{"formula": "AlH2 adsorbed on Al-terminated NiAl(100)", "xc": "optB88-vdW//rev-vdW-DF2", "remark": "the same calculation in rev-vdW-DF2 missed its lab check", "formation energy (against Al(s) and H2(g)) [eV]": -1.12}
{"formula": "hexagonal AlCV2", "sg": "P63/mmc", "case": "O_i diffusion, in the fastest direction, within the (001) plane", "xc": "r2SCAN + harmonic transition-state theory", "remark": "not checked against measurements; one saddle of the network is mostly a move of host atoms, with an assumed prefactor", "log10 of the diffusivity in m²/s (100 °C)": -34.9, "log10 of the diffusivity in m²/s (400 °C)": -22.0, "log10 of the diffusivity in m²/s (800 °C)": -16.0, "activation energy of diffusion (Arrhenius slope at 400 °C) [eV]": 2.14, "log10 of the diffusion prefactor D0 in m²/s (400 °C)": -6.0}
{"formula": "parallel bilayer of GaSe-type AlS on PtS2 midway between AbC AbbA and AbC BccB stacking", "case": "sites lettered from the bottom, anions in capitals, strained to a common lattice", "xc": "optB86b-vdW", "remark": "not checked against measurements", "energy relative to AbC AbbA stacking [meV per unit cell]": 17.97, "interlayer spacing between the facing atomic planes [Å]": 3.169, "electrostatic potential step (vacuum above minus below) [mV]": 171.8}
{"formula": "α-quartz SiO2(10-10) with 7.6 vicinal silanols per nm²", "case": "etch step (*O)2SiF2 + HF(g) + NH3(g) → (*O)SiF3 + *OH + NH3(g) (HF breaking the Si-O back bond, with NH3 as the proton's relay; once the site has reacted with 1 HF), 1.31 nm² cell", "xc": "transition-state theory on RPBE//r2SCAN+rVV10", "remark": "r2SCAN+rVV10 missed its lab check on barriers; a lower path may exist; a proton is already shared or passed in the adsorbed state", "log10 of the rate constant of crossing the barrier in s⁻¹ (from the adsorbed state, 25 °C)": -5.2, "log10 of the rate constant of crossing the barrier in s⁻¹ (from the adsorbed state, 250 °C)": 2.7, "log10 of the rate constant of crossing the barrier in s⁻¹ (from the adsorbed state, 600 °C)": 6.9}
{"formula": "O vacancy near the interface of amorphous Al2O3 on bixbyite In2O3(001)", "case": "5.1 Å into the amorphous Al2O3 from interface 2, at a site bonded to 3 Al, Fermi level at the VBM of bixbyite In2O3, against O2 molecules", "xc": "HSE", "remark": "one site in one model; a nearby site is lower; a lower state of another sort isn't counted; the defect moves or rebonds away from this site; a lower structure may be missing; not checked against measurements", "formation energy (charge +2) [eV]": -1.46}
{"formula": "A-La2O3", "case": "Si at the La position complexed with Si at the La position (Si_La–Si_La), charge 0, atom: O with 1 Si at 1.64 Å and 3 La at 2.51 to 3.27 Å, 1.6 Å from the defect", "xc": "HSE06 ΔSCF on r2SCAN geometries", "remark": "such values missed their lab check", "core-level O 1s binding-energy shift (relative to the same site in the perfect crystal) [eV]": 0.79, "core-level O 1s binding-energy shift (relative to the mean over O's sites in the perfect crystal) [eV]": 0.92}
{"formula": "Si dangling bond (backed by one Ge, one O and one Si) with Sb in place of the Si near the interface of SiO2 on Si0.5Ge0.5(001) strained to Si", "case": "0.7 Å into the Si0.5Ge0.5 from interface 2", "xc": "HSE", "remark": "one site in one model", "net spin moment (charge state 0) [μB]": 0.00, "length of the Sb atom's shortest bond, to O (charge state 0) [Å]": 1.981, "intrinsic atomic orbital (IAO) charge of the Sb atom (charge state 0) [e]": 0.62}
{"formula": "bare InP(110) surface", "case": "surface In atom (bonded to 3 P, and to F of the adsorbate; 0.4 Å below the adsorbate-free surface's top heavy atom; one of 2 alike) beside reacted SF6 (split into F3S (with no bond to the surface), 2 × F (on In) and F (on P)), coverage 0.68 per nm²", "xc": "r2SCAN+rVV10", "remark": "other products may be lower", "shortest bond length In-P [Å]": 2.50, "longest bond length In-P [Å]": 2.59, "bond length In-F (to the adsorbate) [Å]": 2.12}